DFT results

Formula & Case & Functional & Remark & Result \\
\hline
amorphous In_1Ga_1Mg_1O_x & - & r²SCAN & a learned potential made the glass; not checked against measurements & mean O coordination number 3.68 \\
Mg-doped polar orthorhombic ZrO2 (Pca2₁) with Mg on 3.12% of cation sites and charge-compensating vacancies on 1.56% of O sites & film orientation (111), 0% biaxial strain, Zr31MgO63 simulation cell, one quasi-random structure & HSE06 on r²SCAN+rVV10 geometries & not checked against measurements & calculated bandgap (counting any defect levels) 5.14 eV \\
α-quartz silicon(IV) oxide & interstitial Ag atom (Ag_i), charge +2, spin 1/2, about C2 symmetry, nucleus: O with 2 Si at 1.63 to 1.66 Å and 1 Ag at 2.50 Å, 2.5 Å from the atom with the most spin, mean of 2 alike & PBEsol on HSE06 geometries & - & ¹⁷O A_iso -13.8 MHz; electron–nuclear dipolar coupling constant T for ¹⁷O (A∥ = A_iso + 2T) -5.55 MHz; C_Q(¹⁷O) -4.66 MHz; net spin within the atom's Voronoi cell 0.032 electrons \\
bare anatase TiO2(001) & etch step CHF3(g) → CF2 (near the surface, with no covalent bond to it) + F (on 1 Ti) + H (on 1 O) (CHF3 breaking its C-F bond), lateral cell area of 1.28 nm² & rev-vdW-DF2//r²SCAN+rVV10 & not checked against measurements; a higher saddle may lie on the way; the saddle covers only a later part of the step & activation barrier relative to the adsorbed state 0.59 eV; transition state energy with respect to the separated reactants 0.21 eV; maximum energy climb along the reaction path, from any state to a later one 0.59 eV \\